First-principles data

CoCuMnSn [No. 225], random alloy by r²SCAN → energy of mixing 1.8 meV atom⁻¹, regular-solution coefficient of the mixing energy 0.014 eV per shared site, net spin magnetic moment per atom 1.30 μB per atom, crystallographic density Dx 8.68 g/cc, volume in excess of the Vegard's law prediction 1.1 %
Cr2As [No. 189], dilute Al solute by r²SCAN (remark: it replaces As; with a chemical potential of -0.81 eV for the replaced atom) → solution energy relative to the elemental solute 0.29 eV
Cd3TeS2 [No. 43], interstitial H atom by HSE (remark: further charges may be stable) → E(−/+) - E_VBM 1.63 eV, E_CBM - E(−/+) 0.04 eV
Al2GaP3 [No. 9], antisite P on the Ga sublattice by r2SCAN with HSE06 band edges → E(+/2+) - E_VBM 1.18 eV, E_CBM - E(+/2+) 1.11 eV, E(0/+) - E_VBM 1.44 eV, E_CBM - E(0/+) 0.85 eV, E(−/0) - E_VBM 2.22 eV, E_CBM - E(−/0) 0.07 eV
Sr16Cu8O23 [P-1], (010) surface, ending in O (out of SrO) over Cu, Sr (out of SrO), O (out of SrO), O, Sr, O, Sr (out of SrO) and Cu by r²SCAN → surface energy γ 1.3 J m⁻²
monoclinic praseodymium aluminum borate(11-1) surface, outermost layer O, subsurface 2 O, from the bulk band edges by r²SCAN (remark: 4f levels left out) → CBM depth below vacuum 1.8 eV
hafnium pentatelluride(010) surface [No. 63], outermost layer 2 Te, subsurface Te by r2SCAN+rVV10 → cleavage energy per unit area 17.2 meV Å⁻², mean in-plane tensile surface stress -0.1 N/m
Rb2Mo3O9(SeO3) [P63], (10-10) surface, ending in half a plane of O over half a plane of O and O, from the bulk band edges by r²SCAN → ionization energy 7.4 eV